Calculated properties

Formula	Symmetry	Case	Method	Remark	Result
In2PAs	P-4m2	+2% biaxial (110) strain at constant perpendicular cell length	PBE	-	lowest optical phonon at the zone centre (negative if imaginary) 56.58 cm⁻¹
titanium tin selenide TiSnSe4	Cmmm	-	PET-OMat-S (machine-learned potential)	without LO-TO splitting	top optical phonon 246 cm-1
calcium copper iron oxide Ca3Cu2FeO6	P4/mmm	-	PET-OMat-S (machine-learned potential)	-	elastic constant C44 31.00 GPa; Poisson's ratio (Hill average) 0.279; longitudinal speed of sound in a polycrystal 6.455 km/s; transverse speed of sound in a polycrystal 3.573 km/s; elastic Debye temperature 514.0 K
indium gallium nitride InGaN2	R3m	-	PBEsol	doubtful: it includes the strain energy of another functional's geometry	energy of formation -0.24 eV/atom